Calculated properties

| compound | space group | case | theory | remark | result |
|---|---|---|---|---|---|
| rhombohedral AlIrF6 | R-3, rhombohedral | - | PBEsol | - | elastic Debye temperature 377.6 K |
| tetragonal BeAl2SiP4 | I-42m, tetragonal | - | PET-OMat-S (machine-learned potential) | - | lowest optical phonon at the zone centre (negative if imaginary) 165.4 cm⁻¹ |
| tetragonal YAgS2 | P-421m, tetragonal | - | HSE12s | - | hole mass (harmonic mean over directions) 0.617 m_e; shear modulus (Hill average) 33.15 GPa; Young's modulus (Hill average) 85.83 GPa; elastic constant C11 111.2 GPa; elastic constant C12 55.12 GPa; elastic constant C13 48.45 GPa |
| monoclinic CaIn4Sb2 | C2/m, monoclinic | - | HSE12 | - | volume 27 Å³ per atom |
| orthorhombic CaYPt2 | Amm2, orthorhombic | - | PET-MAD-S 1.6 (machine-learned potential) | - | shear modulus (Hill average) 32.67 GPa; Young's modulus (Hill average) 86.13 GPa; Poisson's ratio (Hill average) 0.318; longitudinal speed of sound in a polycrystal 3.567 km/s; transverse speed of sound in a polycrystal 1.842 km/s; elastic Debye temperature 217.9 K |
| orthorhombic Mg3SSe2 | Immm, orthorhombic | biaxially strained by -1% in the (001) plane | DD-RSH-CAM | - | calculated smallest direct gap 3.111 eV |
| monoclinic GeBiTe2Se | C2, monoclinic | biaxially strained by -1% in the (001) plane | HSE06+D3(BJ) | - | calculated smallest direct gap 0.512 eV; energy relative to the unstrained cell 1.497 meV/atom; mean in-plane stress, positive in tension -0.808 GPa |
| monoclinic CuAl5 | C2/m, monoclinic | - | PBEsol | - | transverse speed of sound in a polycrystal 3.126 km/s; elastic Debye temperature 421.4 K |
| rhombohedral ordered ZnS0.6Te0.4 | R3m, rhombohedral | - | PBEsol | - | calculated smallest direct gap 0.182 eV |
| CaLa2Ga3 | P4/mmm | +2.4% uniaxial strain along [001] | HSE06 | - | calculated band gap 0.0 eV |
| CdZn3SSe3 | P3m1 | - | PBEsol | doubtful | static dielectric constant 10 |
| orthorhombic VZn3 | Cmcm, orthorhombic | - | LDA | doubtful: it includes the strain energy of another functional's geometry | energy relative to the Pm-3m structure 125.3 meV/atom |
| triclinic LuMoO4Cl | P-1, triclinic | biaxially strained by +1% in the (001) plane | HSE06 | - | calculated band gap 4.0 eV |
| Pb6S3Se2Te | P3m1 | - | PBEsol | - | formation energy -0.4 eV per atom |
| monoclinic InAl3N3P | Pm, monoclinic | (001) in-plane biaxial strain of -2.25%, no out-of-plane cell relaxation | r2SCAN | - | energy relative to the unstrained cell 16.89 meV/atom; mean in-plane stress, positive in tension -8.952 GPa |
| rhombohedral ordered Ga0.8Al0.2As | R3m, rhombohedral | - | r2SCAN | - | lowest optical phonon at the zone centre (negative if imaginary) 46.32 cm⁻¹; mean lattice thermal conductivity at 300 K 34.35 W/(m K); lattice thermal conductivity across the c axis at 300 K 39.03 W/(m K); mean lattice thermal conductivity at 300 K with a single isotope of each element 35.00 W/(m K) |
| tetragonal Na2HgSiSe4 | I-42m, tetragonal | - | HISS | - | hole mass (harmonic mean over directions) 1.054 m_e; shear modulus (Hill average) 6.95 GPa; Young's modulus (Hill average) 19.59 GPa; elastic constant C11 46.05 GPa; elastic constant C12 35.44 GPa; elastic constant C13 25.05 GPa |
| tetragonal Ba2MgF6 | I4/mmm, tetragonal | - | PBEsol | - | lowest optical phonon at the zone centre (negative if imaginary) 74.71 cm⁻¹; mean electronic relative permittivity 2.561; long-wavelength refractive index (mean over directions) 1.600; birefringence (extraordinary less ordinary index) -0.013 |
| Cd6Se3Te2S | P31m | - | PET-MAD-S 1.6 (machine-learned potential) | - | shear modulus (Hill average) 13.86 GPa; Young's modulus (Hill average) 37.73 GPa; highest zone-centre vibration of the computed cell 260.4 cm⁻¹; energy of mixing from Cd2SeTe and Cd2SeS in the P3m1 structure -2.417 meV/atom; Poisson's ratio (Hill average) 0.361; longitudinal speed of sound in a polycrystal 3.409 km/s |
| trigonal BaCd2O3 | P-3m1, trigonal | - | PBEsol | doubtful | mean electronic relative permittivity 5.911; long-wavelength refractive index (mean over directions) 2.431 |
| tetragonal ordered SrZr0.5Ti0.5N2 | P4mm, tetragonal | - | SevenNet-l3i5 (machine-learned potential) | - | shear modulus (Hill average) 37.05 GPa; Young's modulus (Hill average) 99.93 GPa; elastic constant C11 141.5 GPa; elastic constant C12 124.6 GPa; elastic constant C13 72.65 GPa; elastic constant C33 168.5 GPa |
| tetragonal SrMgSb | I4/mmm, tetragonal | pressure: 8 GPa | SevenNet-0+D3(BJ) (machine-learned potential) | - | lowest optical phonon at the zone centre (negative if imaginary) 47.89 cm⁻¹ |
| orthorhombic ordered In0.25Al0.75Sb | Pmm2, orthorhombic | +1.6% strain applied along the [100] axis | PBEsol | - | energy relative to the unstrained cell 1.696 meV/atom; uniaxial stress, positive in tension 1.111 GPa |
| hexagonal cobalt carbodiimide | P63/mmc, hexagonal | biaxially strained by -1% in the (0001) plane | HSE06 | - | volume 9 Å³ per atom |
| monoclinic PdPt3Ag2S6 | C2/m, monoclinic | - | HSE06 | - | density 7.993 g/cm³; mean distance to the nearest neighbour 2.411 Å; lattice constant a 12.20 Å; lattice constant b 7.041 Å; lattice constant c 5.328 Å; β of the conventional cell 92.74 ° |
| anti-rutile dititanium nitride | - | +0.75% strain applied along the [110] axis | WC | - | calculated band gap 0.0 eV |
| trigonal TiTaCN | P31m, trigonal | - | PBEsol | - | bulk modulus 246 GPa |
| trigonal Hf3CN2 | P-3m1, trigonal | - | r2SCAN | - | volume 12 Å³ per atom |
| monoclinic lanthanum tantalate | C2/m, monoclinic | - | revPBE0 | - | calculated smallest direct gap 6.588 eV |
| monoclinic Na2YBiTe3Se | Pm, monoclinic | biaxially strained by +2% in the (010) plane | r2SCAN | - | lattice constant a 7.801 Å; lattice constant b 4.323 Å; lattice constant c 7.993 Å; density 5.244 g/cm³; mean distance to the nearest neighbour 3.040 Å; shortest distance from Bi to its first shell of neighbours 3.025 Å |
| MgHgO2 | R-3m | - | HSE06 | - | elastic constant C13 51.45 GPa; elastic constant C33 426.3 GPa; elastic constant C44 5.02 GPa; Poisson's ratio (Hill average) 0.364 |
| trigonal Pd2In3 | P-3m1, trigonal | +2% strain applied along the [11-20] axis | HSE06 | - | density of states within about 0.2 eV of the Fermi level 0.233 states/eV per atom; energy relative to the unstrained cell 2.479 meV/atom; uniaxial stress, positive in tension 2.172 GPa |